Calculated properties

C₁₀H₈I₂N₂Pt (C2/c), P = 4 GPa by rVV10 (remark: doubtful) -> electron effective mass 2.59 m_e
Ba2ZrPdO6 (Fm-3m) by PBEsol (remark: doubtful) -> electron effective mass 0.38 m_e
K2Hf2O5 (C2/m) by B3LYP -> calculated band gap 5.50 eV
Mg₂Zn₂S₃Se (C2/m) by PBEsol -> mean distance from the Zn site to its 6 nearest neighbours 2.576 Å